Computed values

HfO₂ (space group Pca2₁), In-on-Hf substitution
functional: HSE06
remark: the host may rearrange around In_Hf(+1)
(+1/0) CTL above the VBM: 0.47 eV
(+1/0) CTL below the CBM: 5.62 eV

TaCr₃Cu₂S₈ (space group R3̄m), (101̄1) facet, terminated by Cr over Cu
functional: r²SCAN
workfunction: 3.5 eV